{"formula": "hexagonal La2O3", "case": "lanthanum-site germanium, charge -2, spin 1/2, about C1 symmetry, nucleus: La with 7 O at 2.33 to 3.15 Å, 3.71 Å from the atom with the most spin", "xc": "DD-PBE0 on HSE06 geometries", "remark": "this charge is never the stable one; the isotropic part lacks core polarization", "isotropic hyperfine constant a_iso of ¹³⁹La [MHz]": 14.2, "anisotropic ¹³⁹La hyperfine coupling constant b (A∥ = a + 2b) [MHz]": 3.84}
{"formula": "ordered Hf0.5Zr0.5O2", "sg": "Pc", "case": "pair made of zirconium-site lanthanum and hafnium-site titanium, polar orthorhombic phase, Hf and Zr in alternate (001) planes, charge 0, spin 1/2, about C1 symmetry, nucleus: La with 8 O at 2.31 to 2.82 Å, part of the defect, 4.44 Å from the atom with the most spin", "xc": "HSE06", "remark": "a lower, rearranged state exists; the isotropic part lacks core polarization", "isotropic hyperfine constant a_iso of ¹³⁹La [MHz]": 65.2, "anisotropic ¹³⁹La hyperfine coupling constant b (A∥ = a + 2b) [MHz]": 26.4}